Calculated properties

Compound; Symmetry; Method; Shear modulus (Hill average) [GPa]; Young's modulus (Hill average) [GPa]; Elastic constant C11 [GPa]; Elastic constant C12 [GPa]; Elastic constant C13 [GPa]; Elastic constant C33 [GPa]
trigonal In₃Ga₄BP₈; #156; PET-OMAD-S (machine-learned potential); 36.71; 94.87; 119.5; 55.75; 41.09; 175.0
tetragonal Co₃Ni₂; #123; MEAM (force field); 92.85; 241.8; 337.9; 108.1; 163.9; 286.6